{"formula": "Mg diffusion along the coincidence interface of Cu(111) with C-terminated 3C-SiC(-1-1-1)", "case": "matched at 13:9 surface cells, rotated by 13.9°, SiC strained by -1.4% and -1.4%", "xc": "PBEsol", "remark": "the same calculation in r2SCAN missed its lab check; an idealized interface", "substitutional Mg energy relative to the most stable Mg site there [eV]": 0.00, "excess energy of the Mg_Cu–V_Cu defect complex over the most favorable Mg state there [eV]": 0.45}